compound & case & method & remark & Cl–Ga interatomic distance in the final state for the intended bonding pair [Å] \\
\hline
surface-fluorinated β-Ga2O3(010), 11.6 F nm⁻² & ligand transfer F* + SiH2Cl2 → Cl* + SiH2FCl, which hands Cl to a top Ga atom (originally bonded to 3 F and 2 O), cell area 1.37 nm² & r2SCAN+rVV10 & the ligand ends on another atom; the surface is metastable, as it has a lower form & 3.57 \\